{"compound": "B2CuFeSr", "space_group": "I-4m2, #119", "method": "GGA-PBEsol", "bulk modulus B0 [GPa]": 85}
{"compound": "Pd2PtZn", "space_group": "P4/mmm, #123", "method": "PET-OMAD-S (machine-learned potential)", "lowest zone-center optical phonon frequency (negative if imaginary) [cm-1]": 125.1}
{"compound": "AgAlNi2O4", "space_group": "I-42m, #121", "system": "+2.4% biaxial strain in (110), no Poisson relaxation", "method": "r²SCAN", "remark": "doubtful: the cells may differ in a second way, such as a distortion that only some of them made, so their differences needn't come from the stated change; without LO-TO splitting", "top zone-centre optical mode [cm-1]": 697}
{"compound": "magnesium metavanadate (MgV2O6)", "space_group": "C2/m, #12", "system": "biaxial ε∥ = +0.8%, (001) plane", "method": "r²SCAN", "remark": "doubtful: this method may have relaxed the cell to another structure than the given one", "largest O–ligand distance in the first coordination shell [Å]": 2.307, "strain along the (001) plane normal [%]": -0.700}